Computed values

compound, space group, functional, remark, electron-phonon coupling constant λ, electrons' mean free path at 300 K [nm]
TaSnK2O6, Fm-3m, DFT (PBEsol), doubtful, 0.106, 8.373